First-principles data

Task: estimate the r2SCAN ΔSCF on r2SCAN+rVV10 geometries result for a surface O atom (bonded to H and 2 Zn; accepting an H bond from O; 0.3 Å above the adsorbate-free surface's top heavy atom) beside reacted HBr (split into Br (on Zn) and H (on O)) on hydroxylated wurtzite ZnO(0001) (5.6 bridging OH/nm²) (coverage 0.92 × 10¹⁴ cm⁻²) (remark: its lab check passed, but had no case like this; the slab has an unscreened polarization field; other products may be lower).
Answer: screening component of the substrate-referenced oxygen 1s binding-energy shift 1.14 eV

Task: estimate the PBEsol ΔSCF on HSE06 geometries result for an O atom (bonded to 3 Si at 1.77 to 1.81 Å; 4.0 Å from the defect's centre; 4.0 Å into the amorphous SiO2 from the interface) at an O vacancy (charge +2; 3.5 Å into the amorphous SiO2 from the interface) in a stack of monoclinic HfO₂(001) film on an amorphous SiO₂ substrate (remark: atoms' shifts narrowly missed their lab check; one small model of the interface; includes a wider rearrangement of the stack; atoms move off their sites).
Answer: final-state contribution to the O 1s core-level shift relative to the same atom without the defect -0.28 eV

Task: estimate the PBEsol ΔSCF on HSE06 geometries result for an O atom (bonded to 1 Si at 1.61 Å and 1 Al at 1.72 Å with an angle of 122°; 4.0 Å from the defect's centre; 0.8 Å into the amorphous SiO2 from the interface) at interstitial H (charge -1; 0.3 Å into the amorphous SiO2 from the interface) in a stack of all-amorphous Al₂O₃-on-SiO₂ stack (remark: atoms' shifts narrowly missed their lab check; one small model of the interface; includes a wider rearrangement of the stack; atoms move off their sites).
Answer: final-state contribution to the O 1s core-level shift relative to the same atom without the defect 0.00 eV

Task: estimate the PBEsol ΔSCF on HSE06 geometries result for an O atom (bonded to 2 Si at 1.62 to 1.64 Å with an angle of 132°; 4.3 Å from the defect's centre; 5.4 Å into the amorphous SiO2 from the interface) at an O vacancy (charge +2; 4.0 Å into the amorphous SiO2 from the interface) in a stack of 4H-SiC(11-20)/SiO₂ interface structure (remark: atoms' shifts narrowly missed their lab check; one small model of the interface).
Answer: final-state contribution to the O 1s core-level shift relative to the same atom without the defect -0.05 eV

Q: What does PBEsol ΔSCF on HSE06 geometries give for an O atom (bonded to 3 Hf at 2.06 to 2.22 Å; 3.3 Å from the defect's centre; 2.6 Å into the amorphous HfO2 from the interface) at an O vacancy (charge +2; 0.3 Å into the amorphous Al2O3 from the interface) in a stack of all-amorphous HfO₂-on-Al₂O₃ stack (remark: atoms' shifts narrowly missed their lab check; one small model of the interface; includes a wider rearrangement of the stack; atoms move off their sites; the defect has rebonded away from its first site)?
A: The final-state contribution to the O 1s core-level shift relative to the mean line inside defect-free amorphous HfO₂ is 0.01 eV.